{"compound": "ZnNiFe4O8", "space_group": "R3m", "system": "600 K", "method": "r²SCAN+U", "lattice contribution to the thermal conductivity [W/mK]": 9.3, "monoisotopic lattice thermal conductivity [W/mK]": 9.3, "lattice thermal conductivity at a grain size of 100 nm [W/mK]": 5.4, "phonon thermal diffusivity D_ph [mm²/s]": 2.6, "C_V per unit volume [MJ/(m³ K)]": 3.64, "anharmonic phonon line width in % of frequency (heat-capacity-weighted average)": 3.5}
{"compound": "LaCoTeO6", "space_group": "P312", "system": "at 300 K", "method": "r²SCAN+U", "lattice contribution to the thermal conductivity [W/mK]": 9.5, "monoisotopic lattice thermal conductivity [W/mK]": 9.6, "lattice thermal conductivity at a grain size of 100 nm [W/mK]": 6.5, "phonon thermal diffusivity D_ph [mm²/s]": 4.1, "C_V per unit volume [MJ/(m³ K)]": 2.33, "anharmonic phonon line width in % of frequency (heat-capacity-weighted average)": 0.83}
{"compound": "K4HgAs2", "space_group": "R-3m", "system": "300 K", "method": "r²SCAN+rVV10", "lattice contribution to the thermal conductivity [W/mK]": 1.2, "monoisotopic lattice thermal conductivity [W/mK]": 1.2, "lattice thermal conductivity at a grain size of 100 nm [W/mK]": 0.87, "phonon thermal diffusivity D_ph [mm²/s]": 1.1, "C_V per unit volume [MJ/(m³ K)]": 1.09, "anharmonic phonon line width in % of frequency (heat-capacity-weighted average)": 3.6}
{"compound": "CaY2ZrO6", "space_group": "R3", "system": "at 300 K", "method": "r2SCAN meta-GGA", "lattice thermal conductivity along the a axis [W/mK]": 9.6, "b-axis lattice thermal conductivity [W/mK]": 9.6, "lattice thermal conductivity κ_l in the c direction [W/mK]": 8.7}
{"compound": "Ca2ZrO4", "space_group": "Pbam", "system": "600 K", "method": "r2SCAN meta-GGA", "lattice thermal conductivity along the a axis [W/mK]": 3.5, "b-axis lattice thermal conductivity [W/mK]": 3.3, "lattice thermal conductivity κ_l in the c direction [W/mK]": 6.5}
{"compound": "CaFe3O5", "space_group": "Cmcm", "system": "300 K", "method": "r²SCAN+U", "lattice contribution to the thermal conductivity [W/mK]": 5.8, "monoisotopic lattice thermal conductivity [W/mK]": 5.8, "lattice thermal conductivity at a grain size of 100 nm [W/mK]": 4.4, "phonon thermal diffusivity D_ph [mm²/s]": 1.9, "C_V per unit volume [MJ/(m³ K)]": 3.10, "anharmonic phonon line width in % of frequency (heat-capacity-weighted average)": 3.0}
{"compound": "NaDySe2", "space_group": "R-3m", "system": "300 K", "method": "r²SCAN+rVV10", "lattice contribution to the thermal conductivity [W/mK]": 3.8, "monoisotopic lattice thermal conductivity [W/mK]": 3.8, "lattice thermal conductivity at a grain size of 100 nm [W/mK]": 3.0, "phonon thermal diffusivity D_ph [mm²/s]": 2.3, "C_V per unit volume [MJ/(m³ K)]": 1.60, "anharmonic phonon line width in % of frequency (heat-capacity-weighted average)": 1.6}
{"compound": "Sr2ZnWO6", "space_group": "P21/c", "system": "600 K", "method": "r2SCAN meta-GGA", "lattice thermal conductivity along the a axis [W/mK]": 1.8, "b-axis lattice thermal conductivity [W/mK]": 1.7, "lattice thermal conductivity κ_l in the c direction [W/mK]": 1.7}
{"compound": "NiAs-type ScTe", "system": "600 K", "method": "r²SCAN+rVV10", "remark": "metallic, and in good metals electrons carry most of the heat; by r2SCAN, their part is 17 W/(m K) at 300 K; the lattice part leaves out scattering by electrons, so may be too high", "lattice contribution to the thermal conductivity [W/mK]": 5.0, "monoisotopic lattice thermal conductivity [W/mK]": 5.0, "lattice thermal conductivity at a grain size of 100 nm [W/mK]": 3.9, "phonon thermal diffusivity D_ph [mm²/s]": 3.1, "C_V per unit volume [MJ/(m³ K)]": 1.62, "anharmonic phonon line width in % of frequency (heat-capacity-weighted average)": 2.6}
{"compound": "Al2Se3", "space_group": "Cc", "system": "at 300 K", "method": "r²SCAN+rVV10", "lattice contribution to the thermal conductivity [W/mK]": 6.9, "monoisotopic lattice thermal conductivity [W/mK]": 7.2, "lattice thermal conductivity at a grain size of 100 nm [W/mK]": 3.8, "phonon thermal diffusivity D_ph [mm²/s]": 4.6, "C_V per unit volume [MJ/(m³ K)]": 1.50, "anharmonic phonon line width in % of frequency (heat-capacity-weighted average)": 0.80}
{"compound": "BaMnP2S8", "space_group": "P-3", "system": "600 K", "method": "r2SCAN meta-GGA", "lattice thermal conductivity along the a axis [W/mK]": 0.92, "b-axis lattice thermal conductivity [W/mK]": 0.92, "lattice thermal conductivity κ_l in the c direction [W/mK]": 0.57}
{"compound": "alpha-PtO2", "space_group": "P-3m1", "system": "600 K", "method": "r²SCAN+rVV10", "lattice contribution to the thermal conductivity [W/mK]": 120, "monoisotopic lattice thermal conductivity [W/mK]": 120, "lattice thermal conductivity at a grain size of 100 nm [W/mK]": 52, "phonon thermal diffusivity D_ph [mm²/s]": 36, "C_V per unit volume [MJ/(m³ K)]": 3.30, "anharmonic phonon line width in % of frequency (heat-capacity-weighted average)": 0.45}